Computed values

formula	symmetry	functional	remark	mixing enthalpy with respect to Immm Y₂ScN₃ and Immm Y₂AlN₃ [meV/atom]
Y₄ScAlN₆	C2/m	DFT (LDA)	doubtful: it includes the strain energy of another functional's geometry	16.66